Calculated properties

Calculations on Ba<sub>3</sub>Ta<sub>2</sub>TiO<sub>9</sub> in No. 164 with DFT (PBEsol) yield a calculated energy band gap of 0.0 eV.
Calculations on La<sub>2</sub>Pt<sub>4</sub>NiGa<sub>3</sub> in No. 21 with DFT (PBEsol) yield a D(E) averaged from about 0.4 eV below to about 0.4 eV above E<sub>F</sub> of 0.621 states/eV per atom.
With DFT (PBEsol), we obtain for AuInTe<sub>2</sub> in No. 4 (remark: doubtful: the gap is so narrow that the bands may be inverted) a m<sub>e</sub>* of 0.26 m0.
Calculations on Zr<sub>8</sub>N<sub>2</sub>O in No. 12 with r2SCAN meta-GGA yield a shortest interatomic distance of 2.174 angstrom.